{"compound": "otherwise H-covered Si(110)", "system": "reaction AsH2C(CH3)3(g) → AsHC(CH3)3* + H* (dissociative adsorption) at two top atoms that surface each other across a trough (bare Si and bare Si), 1.25 nm² cell", "method": "rev-vdW-DF2//r2SCAN+rVV10", "remark": "not checked against measurements; that state lies past the path's highest saddle", "adsorption energy before reaction (negative if bound) [eV]": -1.17}